First-principles data

| crystal | space group | case | theory | remark | result |
|---|---|---|---|---|---|
| amorphous InGaZnO4 of low density (4.75 g/cm³) | - | In atom (bonded to 5 O at 2.08 to 2.24 Å), defect-free, quenched sample 6 | LAK on r2SCAN geometries | such values missed their lab check, which had only other elements; a learned potential made the glass | ¹¹⁵In quadrupolar coupling constant C_Q 140 MHz |
| the gas-phase dissociation Htriaz → CH3CHNNNHCH(CH3)2 + CH3 | - | parent molecule: 1,3-diisopropyltriazene | B2GP-PLYP-D3(BJ)//ωB97X-D3(BJ) | not checked against measurements | bond cleavage energy at 0 K 2.97 eV |
| amorphous In-Zn-O with In:Zn = 2:1 | - | In atom (bonded to 4 O; 3.34 Å from the defect) at an O vacancy (charge 0; the missing O was bonded to 3 In; nearest metals In at 1.4 Å, In at 2.1 Å, In at 2.4 Å, In at 3.3 Å and In at 3.3 Å) | r2SCAN meta-GGA | such values missed their lab check, which had only other elements; a learned potential made the glass | ¹¹⁵In quadrupolar coupling constant C_Q -242 MHz; EFG tensor asymmetry 0.71 |
| iridium (Ir) | Fm-3m | bound vacancy–phosphorus pair, equilibrium vacancies, 1 bar PH3 + 1 bar H2, compound formation excluded | RPBE on rescaled r2SCAN geometries | not checked against measurements | log₁₀ c_eq (dissolved P atoms per host atom, T = 100 °C) -13.9; log₁₀ c_eq (dissolved P atoms per host atom, T = 400 °C) -6.6; log₁₀ c_eq (dissolved P atoms per host atom, T = 800 °C) -3.1 |
| S substituting for Al at the coincidence interface of RuAl(110) with N-terminated TiN(111) | - | one solute atom per 1.64 nm², matched at 13:21 surface cells, rotated by 11.3°, TiN strained by 1.7% and -1.2% | GGA-PBEsol | the same calculation in r2SCAN missed its lab check; an idealized interface, with no sites tried inside the TiN | solute-induced change in the work of separation per solute atom in the Rice-Wang model, solute on the RuAl side after fracture (negative = embrittling) -1.38 eV |
| amorphous In-Ga-Zn oxide (In:Ga:Zn = 3:1:2) | - | O atom (bonded to 3 In and 1 Zn; 3.07 Å from the defect) at an O vacancy holding two H (charge +2; as one H on metal and a hydroxyl; the missing O was bonded to 2 In, 1 Ga and 1 Zn; nearest metals In at 2.0 Å, In at 2.2 Å, Ga at 2.2 Å, Zn at 2.9 Å and Ga at 3.4 Å) | LAK on r2SCAN geometries | such values missed their lab check; a learned potential made the glass | ¹⁷O quadrupole coupling C_Q (eQV_zz/h) 2.87 MHz |
| the gas-phase reaction Co(EtCp)2 → Co + [CH3][CH2][C]1[CH][CH][CH]([CH]2[CH][CH][CH][C]2[CH2][CH3])[CH]1 | - | - | ωB97M(2)//PBE0-D3(BJ) | not checked against measurements; far from the other functionals; a ground state's spin is unsure | enthalpy of reaction at 298 K 549.3 kJ/mol |
| aqueous cleavage of the Ti-N bond of Ti(OH)3-NHTi(OH)3 (a cluster model of the oxidised surface of a nitride of Ti) by oxalic acid | - | 3 additional explicit water molecules, 1 M etchant, pathway in which the metal first binds the incoming group | ωB97M-V/SMD//B3LYP-D4 | this method missed its lab check; no saddle was found, so a constrained structure stands in for it; includes the metal's uptake of water; the metal may hold too few waters; forms with a further bridge, which can be much lower, were left out | G_rel of the 3rd TS (Ti-N bond-breaking step, T = 25 °C, zero at isolated reactants) -18.9 kJ/mol |
| gaseous MgH(OH) | - | name: hydrido(hydroxo)magnesium | ωB97M-V//ωB97X-D3(BJ) | - | contribution of oxygen 2p atomic orbitals to the molecular orbital that loses an electron on vertical ionization 51 %; contribution of hydrogen 1s atomic orbitals to the molecular orbital that loses an electron on vertical ionization 36 %; contribution of magnesium 3s atomic orbitals to the molecular orbital that loses an electron on vertical ionization 10 %; root-mean-square (RMS) radius of the orbital from which the electron is removed in vertical ionization 1.9 Å |
| HBr on am-Al2O3 with a surface OH concentration of 7.2×10¹⁴ cm⁻² | - | undissociated, 0.90 molecules/nm² | ωB97M-V//r2SCAN+rVV10 | not checked against measurements; one small patch, and a learned potential made the glass; the surface is metastable, as it has a lower form; at best metastable, as a reacted form is lower in r2SCAN+rVV10 | energy of adsorption, negative when adsorption is favorable -0.44 eV |
| gas-phase dissociative ionization e⁻ + MgEt(NH2) → Mg(NH2) + C2H5⁺ + 2 e⁻ | - | - | ωB97M-V//ωB97X-D3(BJ) | not checked against measurements | thermodynamic threshold energy at 0 K 10.51 eV |
| gaseous WClBr2 | - | name: dibromochlorotungsten | CCSD(T)//ωB97X-D3(BJ) | not checked against measurements; a ground state's spin is unsure | ionization energy (adiabatic) 8.06 eV |